Simulation summary

r2SCAN meta-GGA predicts that InP (space group F-43m) (under a constant hydrostatic pressure of 8 GPa, in tension along [100], other stresses relaxed, stress and strain counted from the hydrostatic state) (remark: past the first instability in r2SCAN) has a volume change (at 20% tensile strain) of 4.8 %, a volume change (at 22.5% tensile strain) of 5.6 %, a volume change (at 25% tensile strain) of 6.5 %, a volume change (at 27.5% tensile strain) of 7.1 %, a volume change (at 30% tensile strain) of 7.3 % and a volume change (at 32.5% tensile strain) of 7.1 %.